{"formula": "Mo(110)-(2×1)-O (0.5 ML, threefold hollow sites)", "case": "reaction C4H9S* → C4H9* + S* at a full inhibitor layer of butanethiol (bound by BuSH → C4H9S* + ½ H2; 5.0 per nm²), 1.82 nm² cell", "xc": "transition-state theory on optB88-vdW//r2SCAN+rVV10", "remark": "r2SCAN+rVV10 missed its lab check on layers' densities and losses; with estimated vibrations", "log10 of the rate constant of the forward reaction in s⁻¹ (250 °C)": 3.7}
{"formula": "bare TiN(100)", "case": "reaction C4H7O2* → C4H7O* + O* at a full inhibitor layer of butanoic acid (bound by nPrCOOH → C4H7O2* + ½ H2; 5.6 per nm²), 1.78 nm² cell", "xc": "transition-state theory on rev-vdW-DF2//r2SCAN+rVV10", "remark": "r2SCAN+rVV10 missed its lab check on layers' densities and losses; with estimated vibrations", "log10 of the rate constant of the forward reaction in s⁻¹ (250 °C)": -9.3}
{"formula": "hydroxylated monoclinic HfO2(-111) slab with a terminal OH density of 2.3 nm⁻² and a bridging OH density of 2.3 nm⁻²", "case": "reaction C4H9S* → C4H8 + S* + H* at a full inhibitor layer of butanethiol (bound by BuSH + OH* → C4H9S* + H2O; 3.8 per nm²), 1.31 nm² cell", "xc": "transition-state theory on optB88-vdW//r2SCAN+rVV10", "remark": "r2SCAN+rVV10 missed its lab check on layers' densities and losses; with estimated vibrations", "log10 of the rate constant of the forward reaction in s⁻¹ (250 °C)": -11.1}
{"formula": "W(110) (clean surface)", "case": "reaction PC8H19O3* → C8H18 + PHO3* at a full inhibitor layer of octylphosphonic acid (bound by OctPO3H2 → PC8H18O3* + ½ H2; 5.4 per nm²), 1.48 nm² cell", "xc": "transition-state theory on rev-vdW-DF2//r2SCAN+rVV10", "remark": "r2SCAN+rVV10 missed its lab check on layers' densities and losses; with estimated vibrations", "log10 of the rate constant of the forward reaction in s⁻¹ (250 °C)": -4.0}
{"formula": "amorphous WO3 with 4.1 OH per nm² (a model of tungsten's native oxide)", "case": "reaction C4H10O3P* + H* → C4H10 + HO3P* at a full inhibitor layer of butylphosphonic acid (bound by BuPO3H2 + OH* → PC4H10O3* + H2O; 1.4 per nm²), 1.46 nm² cell", "xc": "transition-state theory on optB88-vdW//r2SCAN+rVV10", "remark": "r2SCAN+rVV10 missed its lab check on layers' densities and losses; a lower path may exist; one patch of a glass that a learned potential made; with estimated vibrations", "log10 of the rate constant of the forward reaction in s⁻¹ (250 °C)": -12.9}
{"formula": "bare Ru(0001)", "case": "reaction C8H18O3P* → C8H17* + HO3P* at a full inhibitor layer of octylphosphonic acid (bound by OctPO3H2 → PC8H18O3* + ½ H2; 5.7 per nm²), 1.57 nm² cell", "xc": "transition-state theory on optB88-vdW//r2SCAN+rVV10", "remark": "r2SCAN+rVV10 missed its lab check on layers' densities and losses; with estimated vibrations", "log10 of the rate constant of the forward reaction in s⁻¹ (250 °C)": -15.0}